We ran a mean-field microkinetic model on RPBE//rev-vdW-DF2 (worse than guessing on published processes) on thermal ALD of TiSi2 on Si-terminated C49-TiSi2(021) (axes a < c < b) from Ti(C6H6)2, then SiH4 (doses: 10 Pa for 2 s then 100 Pa for 10 s, with 5 s purges) (remark: this model missed its lab check; growth from the precursor alone may be false; the model has no sink for the precursor's carbon, so any that stays limits growth; no growth of TiSi2; that may be false, as this functional puts deposition too far uphill) and found that its net Si growth per cycle (100 °C) is 0.00 atoms/nm², its net Ti growth per cycle (100 °C) is 0.00 atoms/nm², its net Si growth per cycle (200 °C) is 0.00 atoms/nm², its net Ti growth per cycle (200 °C) is 0.00 atoms/nm², its net Si growth per cycle (300 °C) is 0.017 atoms/nm² and its net Ti growth per cycle (300 °C) is 0.00 atoms/nm².
When thermal ALD of Ti5Si3 on Si/Ti-terminated Ti5Si3(0001) from TiCpCl3, then SiH3Cl (doses: 10 Pa for 2 s then 100 Pa for 10 s, with 5 s purges) is calculated with a mean-field microkinetic model on RPBE//rev-vdW-DF2 (worse than guessing on published processes) (remark: this model missed its lab check; the model has no sink for the precursor's carbon, so any that stays limits growth; no growth of Ti5Si3; that may be false, as this functional puts deposition too far uphill), the net Si growth per cycle (100 °C) is 0.00 atoms/nm² and the net Ti growth per cycle (100 °C) is 0.00 atoms/nm².